Calculated properties

crystal  symmetry  case  functional  remark  result
amorphous In-Zn oxide (In:Zn = 2:1)  -  O atom (bonded to 2 In and 2 Zn; 3.67 Å from the defect) at interstitial H (charge -1; as H on metal; nearest metals Zn at 1.6 Å, In at 2.1 Å, In at 3.1 Å, In at 3.6 Å and Zn at 3.6 Å)  LAK on r2SCAN geometries  such values missed their lab check; a learned potential made the glass; usually not the lowest form at this charge  ¹⁷O quadrupolar coupling constant C_Q 2.50 MHz
the reaction Ru(acac)2(CO)2(g) + 3 HCHO(g) → Ru(s) + 3 C2H2(g) + 9 CO(g) + 7 H2(g)  -  acac: acetylacetonate  optB88-vdW//rev-vdW-DF2  this method missed its lab check, putting depositions too far uphill  reaction energy from total electronic energies 16.40 eV; free energy of reaction, ΔG_r, at 200 °C and a partial pressure of 1 bar for each gas 4.09 eV; free energy of reaction, ΔG_r, at 300 °C and a partial pressure of 1 bar for each gas 1.95 eV; free energy of reaction, ΔG_r, at 400 °C and a partial pressure of 1 bar for each gas -0.20 eV
a 5-atom Au cluster on bare TaC(100)  -  lowest form found, unreacted with the surface  RPBE  the same calculation in r2SCAN+rVV10 missed its lab check; a larger cell may hold a lower, longer shape  energy released per atom when isolated adatoms aggregate into the cluster (positive if exothermic) 0.18 eV; energy cost of splitting off one atom as an isolated adatom 0.29 eV; ΔE per atom relative to bulk metal 0.20 eV; E_b/n relative to isolated gas-phase atoms (positive = bound) 2.26 eV; dissociation energy into adsorbed 3-atom and 2-atom clusters 0.73 eV
In-Zn-O in the amorphous phase (In:Zn at. ratio 1:2)  -  Zn atom (bonded to 4 O; 3.93 Å from the defect) at an O vacancy holding two H (charge 0; as two H on metals; the missing O was bonded to 4 In; nearest metals In at 2.3 Å, In at 2.6 Å, In at 2.6 Å, In at 2.8 Å and Zn at 3.0 Å)  DFT-r2SCAN  not checked against measurements; a learned potential made the glass; with the core hole its sign may differ  Zn 1s binding energy shift without final-state effects, relative to the Zn average in the defect-free film -0.13 eV; initial-state Zn 1s core-level binding energy shift relative to the same atom in the defect-free structure -0.32 eV
Rh  Fm-3m  La migration by the vacancy mechanism, on Rh's site, paired with a vacancy of Rh  PBEsol on r2SCAN geometries  the same calculation in r2SCAN missed its lab check on differences between solutes  Q with thermal equilibrium vacancies 3.13 eV; extrinsic diffusion activation energy (fixed vacancy concentration) 0.96 eV
InGaZnO₄ in the amorphous state  -  O atom (bonded to 3 In and 1 Zn; 2.42 Å from the defect) at an O vacancy (charge +2; the missing O was bonded to 2 In, 1 Ga and 1 Zn; nearest metals In at 2.3 Å, Zn at 2.4 Å, In at 2.5 Å, Ga at 2.8 Å and Zn at 3.3 Å)  LAK on r2SCAN geometries  such values missed their lab check; a learned potential made the glass  ¹⁷O quadrupolar coupling constant C_Q 2.27 MHz
Ta(CH3O)5(NH3) adsorbed on N-terminated ε-TaN(10-11)  -  -  RPBE//rev-vdW-DF2  the same calculation in rev-vdW-DF2 missed its lab check  energy of formation from Ta(s), CH₄(g), H₂O(g), NH₃(g) and H₂(g) 1.46 eV
the gas-phase reaction HfCl3(NH2) → HfCl3 + NH2  -  -  PBE0-D3(BJ)  -  d(Hf-N) to the leaving ligand in the reactant 1.981 Å; total Mayer-Wiberg bond order to the leaving ligand 1.15; relaxed force constant of the breaking bond 374 N/m; net Bader charge on the leaving group in the reactant -0.54 e; D_e to unrelaxed fragments 472 kJ mol⁻¹